With r2SCAN+rVV10, we obtain for hexagonal B2Hf a magnetic moment per atom of 0.00 Bohr magnetons per atom.

Calculations on Nb36NiO96Sr5 (No. 6) with r²SCAN (remark: the magnetic order is undecided) yield a magnetic moment per atom of 0.01 Bohr magnetons per atom.